Computed values

| Crystal | System | Theory | Shortest distance from the molecule's H to an inhibitor's H [Å] | Height of the precursor's Ru above the undisturbed layer's top heavy atom [Å] | Net Bader charge of the adsorbed molecule [e] |
|---|---|---|---|---|---|
| clean (0001) surface of ruthenium | bis(ethylcyclopentadienyl)ruthenium adsorbed on a full inhibitor layer of butanethiol (bound by BuSH → C4H9S* + ½ H2; 5.7 per nm²), less one molecule per cell,, cell footprint 1.57 nm² | r²SCAN+rVV10 | 2.15 | 2.0 | 0.01 |